Formula & Symmetry & Case & Functional & Remark & Specific ballistic conductance G_b/A along the wire axis at T = 300 K [×10¹⁵ S/m²] \\
\hline
cubic Mo3Al intermetallic & No. 223 & freestanding [110]-oriented nanowire, 0.64 nm in diameter,, wire stoichiometry Al4Mo11, 15-atom 1D unit cell, alternative spin state, summed moment 0.29 μB/cell, max. local moment 0.05 μB & r2SCAN meta-GGA & not checked against measurements; another spin state competes & 0.442 \\